DFT results

## interstitial H in amorphous InGaZnO4 (cooled at 270 K/ps), 168-atom sample no. 1
HSE06 + transition-state theory with r²SCAN prefactors results
remark: a learned potential made the glass; the activation energy is too high, to judge by measurements
Ea from an Arrhenius fit of the defect diffusivity over 100–400 °C, charge state +1: 1.35 eV
log10 of the Arrhenius prefactor of the diffusivity in cm²/s for charge +1 between 100 and 400 °C: -0.8